Calculated properties

1. alpha-quartz SiO2 [P3221], As on Si's site next to N on O's site, charge -1, spin 1/2, about C1 symmetry, nucleus: O with 1 Si at 1.60 Å and 1 As at 1.95 Å, 1.95 Å from the atom with the most spin: r²SCAN on HSE06 geometries (remark: this charge is never the stable one; in a test radical the isotropic part was over 25% off the all-electron value) ¹⁷O isotropic hyperfine coupling constant -118 MHz, anisotropic ¹⁷O hyperfine coupling constant b (A∥ = a + 2b) -39.5 MHz
2. baddeleyite-type HfO2, interstitial C (C_i), charge -1, spin 1/2, about C1 symmetry, nucleus: O with 3 Hf at 2.03 to 2.15 Å, 2.65 Å from the atom with the most spin: DD-PBE0 on HSE06 geometries (remark: this charge is never the stable one) ¹⁷O isotropic hyperfine coupling constant -14.1 MHz, anisotropic ¹⁷O hyperfine coupling constant b (A∥ = a + 2b) -5.95 MHz, quadrupolar coupling constant χ of oxygen-17 1.06 MHz, integrated spin magnetization in the atom's Voronoi volume 0.038 electrons